First-principles data

PBEsol run on Ru3Pt2Ni in Cm, (010) surface, 5.4 Å film (remark: doubtful) finished: surface energy = 2.98 J/m2